DFT results

- tetragonal rutile SnO2, (100) face, d_slab = 11.9 Å: HSE06@PBE electron affinity (EA) 6.32 eV [expt.: SnO2 (P42/mnm): electron affinity 4.45 eV]